Calculated properties

Crystal; System; Functional; Remark; Result
m-HfO2(010) with TiN(001) top and bottom electrodes and 7.5 additional O atoms per nm²; "O atom (bonded to 2 Ti at 1.73 to 2.19 Å and 1 Hf at 2.10 Å; 3.0 Å from the defect's centre; 2.1 Å into the monoclinic HfO2(010) from the electrode's outer plane) at Al on Hf's site (3.4 Å into the monoclinic HfO2(010) from the electrode's outer plane) in a stack"; LAK ΔSCF on r²SCAN geometries; "atoms' shifts narrowly missed their lab check; one small model of the interface"; ΔEB(O 1s) relative to the same atom in the defect-free system 0.03 eV
anatase TiO2 with 4 interstitial H and 1 Ti vacancy in 8 formula units; most stable of the configurations tested, unstressed, P1 space group; r²SCAN+rVV10; not checked against measurements; "minimum H bond distance d_min 0.980 Å; effective coordination number of H 1"
4H-silicon carbide; Si_i, 4H polytype, charge +3, spin 1/2, about C3v symmetry, nucleus: Si with 3 C at 1.83 Å and 6 Si at 2.36 to 2.37 Å, part of the defect and with the most spin; DFT-HSE06; this charge is never the stable one; "net spin within the atom's Voronoi cell 0.344 electrons; site-projected net spin of s character (PAW sphere) 0.114 electrons; p-projected spin magnetization within the atom's PAW sphere 0.120 electrons; integrated d spin density inside the atomic PAW sphere 0.009 electrons"
polar orthorhombic (Pca21) ZrO2 with N on 3.12% of the anion sites and F on 3.12% of the anion sites; fully relaxed Zr32O60N2F2 supercell; DFT-r2SCAN; -; "tr(ε^S)/3 (static, relative) 25.2; static relative permittivity εr along the long axis a at constant strain 21.8; static dielectric constant along b at fixed strain 26.4; static dielectric constant parallel to the polarization axis c at constant strain 27.5"
CF2 adsorbed on amorphous Al2O3 (F: 7.2 nm⁻²); coverage 0.90 per nm², reacted: split into CF (on Al and O) and F (on Al), 1 C-F bond opened; r²SCAN+rVV10; "not checked against measurements; one small patch, and a learned potential made the glass; the surface is metastable, as it has a lower form; other products may be lower"; energy of reactive adsorption from the gas phase, negative for exothermic adsorption -3.10 eV
Mn-for-Cu substitution at the (211) twin boundary in θ-CuAl2; solute coverage of one atom per 0.74 nm²; DFT-PBEsol; not checked against measurements; Rice-Wang change in cleavage work per impurity atom (negative when embrittling), impurity at its minimum-energy site on either cleaved surface -0.14 eV
gaseous H2SO4; name: sulfuric acid; ωB97X-D3(BJ); -; "zero-point energy 1.089 eV; lowest vibrational frequency in the harmonic approximation 259 cm-1; maximum harmonic vibrational wavenumber 3815 cm-1"
Pca2₁ Hf0.5Zr0.5O2; (001) thin film under 0% epitaxial strain, equal biaxial, one Hf16Zr16O64 SQS supercell, single-domain, Cartesian 1 along the longest lattice vector of the polar cell, 3 along +P with fluorite as the zero of polarization; DFT-r2SCAN; not checked against measurements; "second-order elastic constant C11 374 GPa; second-order elastic constant C22 403 GPa; second-order elastic constant C33 395 GPa; second-order elastic constant C23 130 GPa; second-order elastic constant C13 108 GPa; second-order elastic constant C12 143 GPa"
(109)[010] STGB in C11b WSi2; -; DFT-r2SCAN; not checked against measurements; "GB energy 2.084 J/m^2; excess volume per unit area 0.26 Å"
one Ag atom on suspended single-layer 1H-WSe2 with two vertically aligned Se vacancies, one per face; adsorbed state, relaxed; r²SCAN+rVV10; -; "atoms-in-molecules (AIM) charge on Ag 0.12 e; Hirshfeld spin moment of Ag 0.03 μB; total magnetization 1 μB; nearest-neighbour Ag–W distance 2.79 Å"
zinc oxide; N_O–F_O center, lowest-energy structure taken separately for each charge; DFT-HSE06; not checked against measurements; "lowest principal elastic dipole moment at charge 0 (positive sign: defect expands the lattice) 4.7 eV; middle principal value of the elastic dipole tensor Pij at q = 0 (positive = expands the crystal) 5.0 eV; largest principal value of the elastic dipole tensor in charge state 0 (positive for lattice expansion) 5.6 eV"
breaking of the silicon–germanium bond of Si(OSiH3)2(GeH3)-GeH3, a cluster mimicking SiGe covered by its native oxide, by the HF2⁻ ion in water; with 3 extra explicit water molecules and 1 M etchant, via an associative route; LC-ωPBE-D3(BJ)/SMD//B3LYP-D4; "this method missed its lab check; the change with temperature is unreliable; ωB97M-V's barriers for Ge and SiGe are far above those from measured etch rates"; base-10 logarithm of the per-bond Eyring rate in s⁻¹ at 80 °C and an etchant concentration of 1 mol L⁻¹ 1.6